Simulation summary

Task: estimate the PBEsol result for Au3PS3 (space group R3c).
Answer: E<sub>form</sub> 0.0 eV atom⁻¹